Calculated properties

r²SCAN gives Ti2Ru5GaB2 (space group P4/mbm) a unscreened plasma energy of free electrons of 3.64 eV, a least unscreened plasma energy over polarisations of 2.59 eV, a lowest plasmon of 22.99 eV, a sunlight absorbed by an opaque piece of 45 %, a daylight through a 10 nm film of 17 % and a width of hyperbolic range of 0.00 eV.